DFT results

monoclinic Mg16Hf7TcO32 [C2/m, monoclinic], (10-1) surface by r2SCAN -> γ_surf 1.04 J m⁻²
La4Mg3O9 [Cc], (10-1) surface by r2SCAN (remark: perhaps lowered by a distortion) -> γ_surf 0.96 J m⁻²
orthorhombic SrNiAl2 [Cmcm, orthorhombic], (010) surface, no spin by r2SCAN -> γ_surf 0.82 J m⁻²
Cd2Sn2As3P [C2], (110) surface by r2SCAN+rVV10 -> γ_surf 0.81 J m⁻²